Calculated properties

Task: estimate the DFT-r2SCAN result for a neutral Y vacancy (V_Y) (next to 3 Bi and 3 Te) in Y8SiBi3Te4 (R-3m, no. 166) (32-atom cell).
Answer: density of states within about 0.4 eV of the Fermi level 0.263 states/eV per atom

Q: What does DFT (LDA) give for Ca3Pt2Ge3 (P21/m, no. 11)?
A: The density of states within about 0.4 eV of the Fermi level is 0.503 states/eV per atom.

Q: What does DFT-r2SCAN give for FeCo3Ga2 (P4/mmm)?
A: The density of states within about 0.4 eV of the Fermi level is 0.327 states/eV per atom, the spin polarisation near the Fermi level is 4.16 % and the largest spin moment on one atom is 3.077 μB.

Q: What does r2SCAN+rVV10 give for O-site C (C_O) in anti-ThCr2Si2-type La2BiO2 (1 in 10)?
A: The density of states within about 0.4 eV of the Fermi level is 0.302 states/eV per atom.

Q: What does DFT-PBEsol give for PtPd12Bi3 (P4/mmm)?
A: The density of states within about 0.4 eV of the Fermi level is 0.782 states/eV per atom.

Q: What does r2SCAN+D3(BJ)-ATM give for a neutral In vacancy (V_In) (site 4 of 4) in Mg2In9Sn (P4/mmm, no. 123) (24-atom cell)?
A: The density of states within about 0.4 eV of the Fermi level is 0.417 states/eV per atom.

Task: estimate the DFT (LDA) result for Y3IrAl3SnGe (P3, no. 143).
Answer: density of states within about 0.4 eV of the Fermi level 0.299 states/eV per atom

Task: estimate the DFT-r2SCAN result for C-site F (F_C) in HfNb2CN2 (I4mm, no. 107) (1 in 5).
Answer: density of states within about 0.4 eV of the Fermi level 0.336 states/eV per atom

Task: estimate the PBEsol+SOC result for PrRu4P12 (Im-3, no. 204).
Answer: density of states within about 0.4 eV of the Fermi level 0.504 states/eV per atom, largest spin moment on one atom 1.737 μB and largest orbital moment on one atom, in size 1.446 μB

Task: estimate the DFT-HSE06 result for Y2CoNiB2N2 (P-4m2, no. 115).
Answer: density of states within about 0.4 eV of the Fermi level 0.247 states/eV per atom

Task: estimate the r2SCAN+SOC result for neutral Pd on the Mg site (Pd_Mg) in MgZrPd (P31m, no. 157) (27-atom cell).
Answer: density of states within about 0.4 eV of the Fermi level 0.773 states/eV per atom

Task: estimate the rVV10 result for ZrTi4S10 (P-3m1, no. 164) (remark: doubtful: the average over energy may be far from the value at the Fermi level itself, and can even change the other way).
Answer: density of states within about 0.4 eV of the Fermi level 0.252 states/eV per atom

Task: estimate the vdW-DF2 result for VCuAu (Ama2, no. 40).
Answer: density of states within about 0.4 eV of the Fermi level 0.907 states/eV per atom

Q: What does DFT (LDA) give for neutral Te on the Ta site (Te_Ta) in ZrTaSeTe3 (P3m1, no. 156) (24-atom cell)?
A: The density of states within about 0.4 eV of the Fermi level is 0.468 states/eV per atom.

Q: What does r2SCAN-L give for Y3Sc3P2As3Sb (Cm)?
A: The density of states within about 0.4 eV of the Fermi level is 0.123 states/eV per atom.

Q: What does r2SCAN+SOC give for a neutral Ne interstitial in La2HfZrPt2 (C2/c) (24-atom cell)?
A: The density of states within about 0.4 eV of the Fermi level is 0.787 states/eV per atom.

Task: estimate the DFT-HSE06 result for Mo2Ir5Pt (Amm2, no. 38).
Answer: density of states within about 0.4 eV of the Fermi level 0.527 states/eV per atom

Task: estimate the HSE12s result for B-site Ga (Ga_B) in PdNi2B (Cmcm, no. 63) (1 in 6) (remark: doubtful: it relaxed to a cell whose proportions differ from the given one's by over 8%).
Answer: density of states within about 0.4 eV of the Fermi level 0.344 states/eV per atom

Task: estimate the SCAN result for Nb3W3Al2 (R32, no. 155).
Answer: density of states within about 0.4 eV of the Fermi level 0.928 states/eV per atom

Q: What does HISS give for A15 Cr3Pt (Pm-3n, no. 223)?
A: The density of states within about 0.4 eV of the Fermi level is 1.037 states/eV per atom.

Task: estimate the DFT-r2SCAN result for Ta3S4 (P63/m, no. 176).
Answer: density of states within about 0.4 eV of the Fermi level 0.372 states/eV per atom

Q: What does DFT-r2SCAN give for Pt6AuSn (P4/mmm, no. 123)?
A: The density of states within about 0.4 eV of the Fermi level is 0.841 states/eV per atom.

Q: What does DFT (LDA) give for Nb2AlSb3 (P-4m2)?
A: The density of states within about 0.4 eV of the Fermi level is 0.304 states/eV per atom.

Task: estimate the GFN1-xTB (tight binding) result for Ge3Si5C6 (Cm, no. 8).
Answer: density of states within about 0.4 eV of the Fermi level 0.086 states/eV per atom